Simulation summary

We ran HSE06 on the Ag interstitial in monoclinic HfO2 (P21/c, no. 14) (charge 0, spin 1/2, about C1 symmetry, nucleus: Hf with 7 O at 2.06 to 2.27 Å and 1 Ag at 2.75 Å, 2.75 Å from the atom with the most spin) (remark: this charge is never the stable one) and found that its net spin on the atom (in its Voronoi cell) is 0.129 electrons, its net s spin on the atom (in its PAW sphere) is 0.001 electrons, its net p spin on the atom (in its PAW sphere) is 0.002 electrons and its net d spin on the atom (in its PAW sphere) is 0.109 electrons.

When antisite C on the Si sublattice next to a substitutional Ga impurity at the Si site in 4H-SiC (4H polytype, charge 0, spin 1/2, on the hexagonal site of Si and the quasi-cubic site of Si, about Cs symmetry, nucleus: C with 4 Si at 1.88 to 1.89 Å, 2.97 Å from the atom with the most spin, mean of 2 alike) is calculated with r2SCAN on HSE06 geometries, the net spin on the atom (in its Voronoi cell) is 0.057 electrons.